Be<sub>2</sub>Mg<sub>2</sub>SeTe<sub>3</sub> [No. 115]
functional: r2SCAN meta-GGA
formation energy: -0.76 eV/atom

Mg<sub>3</sub>Hg<sub>2</sub>ZnSe<sub>6</sub> [No. 156]
functional: TPSS
remark: doubtful: it includes the strain energy of another functional's geometry
formation energy: -0.82 eV/atom

TlBiTe<sub>2</sub> [No. 160]
functional: PET-OMat-S (machine-learned potential)
formation energy: -0.30 eV/atom

Ca<sub>2</sub>CdZn<sub>3</sub>Te<sub>6</sub> [No. 156]
functional: HSE06 hybrid DFT
remark: doubtful: it includes the strain energy of another functional's geometry
formation energy: -0.88 eV/atom

PtZn2Al [Pmmn]
functional: PET-OMAD-S (machine-learned potential)
formation energy: -0.51 eV/atom

LiBiTe<sub>2</sub> [No. 166]
functional: DFT (PBEsol)
formation energy: -0.52 eV/atom

BeCu<sub>2</sub>GeS<sub>4</sub> [No. 121]
functional: DFT (PBEsol)
formation energy: -0.54 eV/atom

RbAlBrCl<sub>5</sub> [No. 1]
functional: r2SCAN meta-GGA
formation energy: -1.56 eV/atom

LaHgHfSb3 [P21/m]
functional: r2SCAN-L
remark: doubtful: it includes the strain energy of another functional's geometry
formation energy: -0.62 eV/atom

Be3Zn2Te5 [R3m]
functional: r2SCAN+rVV10
formation energy: -0.46 eV/atom

Ag<sub>2</sub>CaSiSSe<sub>3</sub> [No. 8]
functional: PET-OMat-S (machine-learned potential)
formation energy: -0.71 eV/atom

PbSi<sub>5</sub> [No. 44]
functional: PET-OMAD-S (machine-learned potential)
formation energy: 0.18 eV/atom

TaGeP [No. 129]
functional: HSE06 hybrid DFT
formation energy: -0.54 eV/atom

Rh<sub>6</sub>AsP<sub>3</sub> [No. 42]
functional: r2SCAN meta-GGA
formation energy: -0.69 eV/atom

In5GaN6 [C222]
functional: DFT-LDA
remark: doubtful: it includes the strain energy of another functional's geometry
formation energy: -0.28 eV/atom

W<sub>3</sub>MoSO<sub>7</sub> [No. 6]
functional: HSE06+D3(BJ)
formation energy: -1.69 eV/atom